Computed values

Task: estimate the ωB97X-D3(BJ) result for gaseous SnOBr (name: bromooxotin).
Answer: r(Sn-O) 1.981 Å, r(Sn-Br) 2.487 Å and Br–Sn–O interatomic angle 93 deg